First-principles data

formula; symmetry; functional; MAE/V [MJ/m³]; magnetocrystalline anisotropy (MCA) [meV per magnetic atom]
TaMn2Pt; No. 123; r2SCAN + SOC; -1.20; -0.22
LaYFe2Si2; P4mm; r2SCAN + SOC; 0.17; 0.063